First-principles data

## hydroxylated m-ZrO2(-111) with 4.5 × 10¹⁴ bridging OH/cm², MoCl5 adsorbed on a full inhibitor layer of bis(dimethylamino)dimethylsilane (bound by SiMe2(NMe2)2 + H* → SiC4H12N* + C2H7N; 2.3 per nm²), less one molecule per cell,, 10 Pa gas pressure, 1.33 nm² cell
transition-state theory on r2SCAN+rVV10 results
remark: not checked against measurements; with estimated vibrations
log10 of the equilibrium fractional coverage by the intact molecule, ignoring reactions (400 °C): 0.0